Formula & Case & Method & Remark & net Bader charge of the hafnium atom in the ground state [e] & Final-state partial charge on Hf from Bader analysis, including the charge of the core hole [e] \\
\hline
hydroxylated monoclinic HfO2(-111), with 2.3 terminal OH and 2.3 bridging OH per nm² & surface Hf atom (bonded to 7 O; 1.8 Å below the adsorbate-free surface's top heavy atom) beside reacted acetic acid (split into C2H3O2 (on Hf) and H (on O)), coverage 0.76 per nm² & r2SCAN on r2SCAN+rVV10 geometries & other products may be lower & 2.66 & 2.81 \\